[LAK ΔSCF on r2SCAN geometries] InGaZnO4 (amorphous, quench rate = 270 K/ps), metal with a share of the trapped electrons at an O vacancy holding one H (charge -1; with two electrons trapped on metals) (remark: not checked against measurements; a learned potential made the glass; most sites may ionize in a larger cell; most sites include a lasting rearrangement of the glass; most sites are probably less stable than at charge +1): site-to-site variation (1σ) in the Zn 2p core-level shift across the 9 sites where the atom in question is Zn = 0.30 eV